First-principles data

When an isolated neutral Li–Fe atom pair (lowest electronic state found, relative to the separate atoms) is calculated with scalar-relativistic r2SCAN (remark: not checked against measurements), the two-body interaction energy at 1.3 Å separation is 3.548 eV, the two-body interaction energy at 1.4 Å separation is 2.230 eV, the two-body interaction energy at 1.5 Å separation is 1.269 eV, the two-body interaction energy at 1.6 Å separation is 0.546 eV, the two-body interaction energy at 1.8 Å separation is -0.405 eV and the two-body interaction energy at 2 Å separation is -0.898 eV.